Simulation summary

At the SevenNet-0 (machine-learned potential) level, a neutral C vacancy (site 3 of 3) in Ge4SnC3 [P3m1] (32-atom cell, from the pure elements) shows a formation energy of -0.2 eV.
According to DFT-PBE, Ga2In3P3As2 [Cm, monoclinic] has an a of 13.77 Å, a lattice parameter b of 4.146 Å, a unit-cell edge length c of 10.18 Å, a crystal density of 4.774 g/cm³, a mean nearest-neighbor separation of 2.469 Å and a lattice angle β of the conventional cell of 119.5 °.
According to TPSS, the AuRb(110) surface [Pm-3m, cubic] (17.8-Å-thick slab) has a theoretical direct band gap of 0.761 eV.
According to AM05, neutral V_C in InScCS [P3m1, trigonal] (pure-element reservoirs, 36-atom supercell) (remark: doubtful: it includes the strain energy of another functional's geometry) has a formation energy of -0.5 eV.
According to PBE+D3(BJ), Cl_Se (site 7 of 7) in ordered MoS0.25Se1.75 [P3m1, trigonal] (1 out of 21) has an a of 3.253 Å, a unit-cell edge length c of 25.17 Å, a ⟨d⟩ from the doped site to its 3 NNs of 2.478 Å and a ΔV/V (per-atom volumes) of -0.693 %.
Experiment gives SiO2 (amorphous) an electron affinity of 0.9 eV (300 K, approximate). According to DFT (LDA), the (110) face of orthorhombic tridymite (SiO2) [C2221, orthorhombic] (13.1-Å-thick slab) has a conduction band minimum below the vacuum level of 5.1 eV.
According to r2SCAN+D3(BJ)-ATM+SOC, neutral V_Cd (site 1 of 2) in ZnCd3S2Te2 [Cmm2, orthorhombic] (pure-element reservoirs, 32-atom supercell) (remark: doubtful: it includes the strain energy of another functional's geometry) has a formation energy of 2.7 eV.
According to DFT-PBEsol, NbTaK3SbO9 [Amm2, orthorhombic] has a mean interatomic distance between antimony and its 6 nearest neighbouring atoms of 1.995 Å.
At the DFT (r2SCAN) level, the ZnCd2S2Se(100) surface [I-4m2, tetragonal] (8.1-Å-thick slab) shows a mean nearest-neighbor separation of 2.425 Å, a film thickness (nucleus to nucleus) of 6.728 Å and a minimum distance between any two atoms of 2.290 Å.
At the DFT-PBEsol level, the CuPt-ordered In0.5Ga0.5Sb(11-20) surface (11.2-Å-thick slab) shows an ionization potential (IP) of 4.5 eV.
At the DFT-PBEsol level, the cubic RbBH4(001) surface [F-43m, cubic] (13.9-Å-thick slab) shows an ionization potential (IP) of 6.4 eV.
According to DFT (r2SCAN), W_Nb in NbZr2C2N [P-3m1, trigonal] (1 out of 4) has a ΔE_sub of 1.5 eV.
According to DFT-PBEsol, Fe substituting for Ga in wurtzite GaAs [P63mc] (12.5% Fe) has an a of 3.958 Å, a unit-cell edge length c of 6.575 Å, a ⟨d⟩ from the doped site to its 4 NNs of 2.344 Å and a ΔV/V (per-atom volumes) of -1.567 %.
According to WC, the Au2Sr(11-20) surface [P6/mmm, hexagonal] (12.0-Å-thick slab) has an electronic DOS in a window of about ±0.2 eV centered on the Fermi energy of 0.270 states/eV per atom.
According to DFT-PBEsol, the Ta2O5(010) surface [Pmmn, orthorhombic] (6.6-Å-thick slab) (remark: doubtful: it includes the strain energy of another functional's geometry) has a surface energy γ of 0.9 J m-2.
According to DFT-PBEsol, the ordered AlP0.4As0.6(100) surface [Imm2, orthorhombic] (4.0-Å-thick slab) has a surface energy γ of 0.7 J m-2.
At the rev-vdW-DF2 level, a sheet of 3R-MoSe2 [R3m] (4 layers) shows a directionally averaged hole effective mass (harmonic mean) of 1.018 m₀.
At the PBE+D3(BJ) level, neutral Sn_Se (site 3 of 3) in PtSnSSe3 [P3m1, trigonal] (cell size N_atoms = 24) shows an electronic DOS in a window of about ±0.4 eV centered on the Fermi energy of 0.338 states/eV per atom.
According to DFT-PBE, the Bi2O2Te(101) surface [I4/mmm, tetragonal] (3.8-Å-thick slab) has a conduction band minimum below the vacuum level of 3.9 eV.
At the DFT (LDA) level, the GaCaLiAs2(11-20) surface [P3m1, trigonal] (4.2-Å-thick slab) shows an ionization potential (IP) of 4.5 eV.
At the DFT-PBEsol level, In4NAs2Sb [Pmm2, orthorhombic] shows an electronic DOS in a window of about ±0.4 eV centered on the Fermi energy of 0.179 states/eV per atom.
According to DFT (LDA), Zr12Co2AlInSb2 [P-6] has an electronic DOS in a window of about ±0.4 eV centered on the Fermi energy of 0.970 states/eV per atom.
According to PBE+D3(BJ), ordered GaTe0.25Se0.75 [P3m1, trigonal] has an a of 3.853 Å and a unit-cell edge length c of 16.09 Å.
At the MACE-MPA-0 (machine-learned potential) level, neutral Se_S (site 4 of 4) in MoTiS2Se2 [P3m1, trigonal] (pure-element reservoirs, 36-atom supercell) (remark: doubtful: it includes the strain energy of another functional's geometry) shows a formation energy of 0.4 eV.